Calculated properties

HSE06 gives rhombohedral InGa2O3N (R3m) a calculated minimum direct band gap of 2.65 eV, a bandgap calculated with spin–orbit coupling (SOC) of 2.64 eV, a density of 6.53 g/cm^3 and an E_hull (compound itself excluded from the hull) of 29 meV atom⁻¹.